reactant complex of the gas-phase abstraction Ru(CH2CHCHCH2)(PhEt) + OH → Ru(cyclo[C(CHCH3)CHCHCHCHCH])(CH2CHCHCH2) + H2O, doublet; PhEt: ethylbenzene | ωB97M-V//ωB97X-D3(BJ) (ωB97X-V for some structures) (remark: not checked against measurements) | enthalpy at 298 K relative to the separated reactants -145.1 kJ/mol
product complex of the gas-phase ligand exchange ScCp3 + Al(CH3)3 → Sc(CH3)Cp2 + Al(CH3)2Cp, singlet | ωB97M-V//ωB97X-D3(BJ) (remark: not checked against measurements) | enthalpy at 298 K relative to the separated reactants -65.5 kJ/mol
the product complex of the gas-phase ligand exchange Ta(CH3O)5 + AlH3 → TaH(CH3O)4 + AlH2(CH3O), singlet | PW6B95-D3(BJ)//ωB97X-D3(BJ) (remark: not checked against measurements) | enthalpy at 298 K relative to the separated reactants -191.7 kJ/mol
pre-reactive complex in the gas-phase reaction of CH3CH2SH with Si(O)(OSiH3)3 to give CH2CH2SH and Si(OH)(OSiH3)3, doublet; second reactant: a molecular model of a non-bridging oxygen, which is an Si-O radical; surface modeled: silica | PW6B95-D3(BJ)//ωB97X-D3(BJ) (remark: not checked against measurements) | enthalpy at 298 K relative to the separated reactants -73.7 kJ/mol
the reactant complex of the gas-phase abstraction Pt(MeCp)(CH3)3 + NH2 → Pt(cyclo[C(CH2)CHCHCHCH])(CH3)3 + NH3, doublet | ωB97M-V//ωB97X-D3(BJ) (remark: not checked against measurements) | enthalpy at 298 K relative to the separated reactants -11.5 kJ/mol
reactant-side complex on the gas-phase pathway from CH3C(O)OH + cyclo[OSiH2OSiH2OSiH2] to CH3C(O)OSiH2OSiH2OSiH2OH, singlet; second reactant: a molecular model of a siloxane ring of three Si; surface modeled: silica | PW6B95-D3(BJ)//ωB97X-D3(BJ) (remark: not checked against measurements) | enthalpy at 298 K relative to the separated reactants -29.5 kJ/mol
the product complex of the gas-phase protolysis Rh(CH2CHCH2)3 + HCl → Rh(CH2CHCH2)2Cl + CH3CHCH2, singlet | r²SCAN-D4//ωB97X-D3(BJ) (remark: not checked against measurements) | enthalpy at 298 K relative to the separated reactants -104.1 kJ/mol
reactant complex of the gas-phase reaction Hf(MeCp)2(CH3)2 + Si(O)(OSiH3)2 → Hf(OSi(CH3)(OSiH3)2)(MeCp)2(CH3), singlet; second reactant: a molecular model of a silanone, which is an Si=O; surface modeled: silica | r²SCAN-D4//ωB97X-D3(BJ) (remark: not checked against measurements) | enthalpy at 298 K relative to the separated reactants -106.1 kJ/mol
pre-reaction complex of the gas-phase protolysis HfI4 + N2H4 → Hf(NH2NH)I3 + HI, singlet | PBE0-D3(BJ)//ωB97X-D3(BJ) (remark: not checked against measurements) | enthalpy at 298 K relative to the separated reactants -112.1 kJ/mol
the product complex of the gas-phase ligand exchange Rh(acac)(cod) + Si2H6 → RhH(cod) + CH3C(O)CHC(CH3)OSiH2SiH3, singlet; acac: acetylacetonate, cod: 1,5-cyclooctadiene | PW6B95-D3(BJ)//ωB97X-D3(BJ) (remark: not checked against measurements) | enthalpy at 298 K relative to the separated reactants -41.4 kJ/mol
product complex of the gas-phase reaction CoCp2 + SiH(NH2)3 → CoHCp + Si(NH2)3(cyclo[CHCHCHCHCH]), doublet; second reactant: a molecular model of a hydride on nitride; surface modeled: silicon nitride | PBE0-D3(BJ)//ωB97X-D3(BJ) (remark: not checked against measurements) | enthalpy at 298 K relative to the separated reactants 48.3 kJ/mol
product complex (PC) for the ligand exchange NbF5(g) + AlH3(g) → NbHF4(g) + AlH2F(g), singlet | PBE0-D3(BJ)//ωB97X-D3(BJ) (remark: not checked against measurements) | enthalpy at 298 K relative to the separated reactants -142.5 kJ/mol
the reactant complex of the gas-phase insertion Al(CH3)2Cl + SiCl2 → Al(SiCl2CH3)(CH3)Cl, singlet | ωB97M-V//ωB97X-D3(BJ) (remark: not checked against measurements) | enthalpy at 298 K relative to the separated reactants -81.7 kJ/mol
product complex of the gas-phase silylation Rh(CH2CHCHCH2)Cp + SiH4 → Rh(CH2CHCHCH2)(SiH3) + CpH, singlet | PBE0-D3(BJ)//ωB97X-D3(BJ) (remark: not checked against measurements) | enthalpy at 298 K relative to the separated reactants -9.6 kJ/mol
product complex (PC) for the abstraction Nb(CH3)3Cl2(g) + H(g) → Nb(CH3)3Cl(g) + HCl(g), doublet | PW6B95-D3(BJ)//ωB97X-D3(BJ) (remark: not checked against measurements) | enthalpy at 298 K relative to the separated reactants -51.5 kJ/mol
the reactant complex of the gas-phase protolysis MnCp2 + N2H4 → Mn(NH2NH)Cp + CpH, sextet | PBE0-D3(BJ)//ωB97X-D3(BJ) (remark: not checked against measurements; a ground state's spin is unsure) | enthalpy at 298 K relative to the separated reactants -46.2 kJ/mol
the product complex of the gas-phase reaction SiCl3(CH2CH2CH3) + Si(OH)3(Si(OH)3) → Si(OH)3(SiCl2(CH2CH2CH3)) + SiCl(OH)3, singlet; second reactant: a molecular model of an oxygen vacancy, which is an Si-Si bond; surface modeled: silica | ωB97M-V//ωB97X-D3(BJ) (remark: not checked against measurements) | enthalpy at 298 K relative to the separated reactants -67.6 kJ/mol
post-reactive complex in the gas-phase reaction of Ir(CH2CHCH2)(CO)3 with HCOOH to give Ir(HCOO)(CO)3 and CH3CHCH2, singlet | PW6B95-D3(BJ)//ωB97X-D3(BJ) (remark: not checked against measurements) | enthalpy at 298 K relative to the separated reactants -55.9 kJ/mol
product complex (PC) for the ligand exchange InF3(g) + Al(CH3)3(g) → In(CH3)F2(g) + Al(CH3)2F(g), singlet | PBE0-D3(BJ)//ωB97X-D3(BJ) (remark: not checked against measurements) | enthalpy at 298 K relative to the separated reactants -354.6 kJ/mol
product complex of the gas-phase silylation Nb(N(CH3)2)5 + SiH4 → Nb(N(CH3)2)4(SiH3) + HN(CH3)2, singlet | r²SCAN-D4//ωB97X-D3(BJ) (remark: not checked against measurements) | enthalpy at 298 K relative to the separated reactants 28.6 kJ/mol
reactant complex of the gas-phase ligand exchange CoCp(CO)2 + AlH3 → CoH(CO)2 + AlH2Cp, singlet | ωB97M-V//ωB97X-D3(BJ) (remark: not checked against measurements) | enthalpy at 298 K relative to the separated reactants -62.6 kJ/mol
intermediate of the gas-phase ligand exchange IrCp(CO)2 + AlCl3 → IrCl(CO)2 + AlCpCl2, singlet, with both the old and the new bonds | r²SCAN-D4//ωB97X-D3(BJ) (remark: not checked against measurements) | enthalpy at 298 K relative to the separated reactants -26.4 kJ/mol
reactant complex (RC) of the oxidative addition RhCl(PF3)2(g) + HI(g) → RhHClI(PF3)2(g), singlet | r²SCAN-D4//ωB97X-D3(BJ) (remark: not checked against measurements) | enthalpy at 298 K relative to the separated reactants -75.5 kJ/mol
pre-reactive complex in the gas-phase reaction of MoCl5 with Si(NH2)(OSiH3)3 to give Mo(NH2)Cl4 and SiCl(OSiH3)3, doublet; second reactant: a molecular model of an amino group on oxide; surface modeled: silicon oxynitride | PW6B95-D3(BJ)//ωB97X-D3(BJ) (remark: not checked against measurements) | enthalpy at 298 K relative to the separated reactants -109.0 kJ/mol